When As1 Hg1 In1 S1 (space group R3m) is calculated with SOGGA, the volume is 26.6 Å^3/atom.
We ran DFT (PBEsol) on HfRhNiZn (space group I-4m2) and found that its volume is 14.3 Å^3/atom.
When Ge1 H6 Sr1 (space group Fm3̄m) is calculated with hybrid DFT (HSE06), the volume is 16.3 Å^3/atom.
We ran optB88-vdW on oxygen (space group I4/mmm) (at 4 gigapascals) and found that its volume is 9.7 Å^3/atom.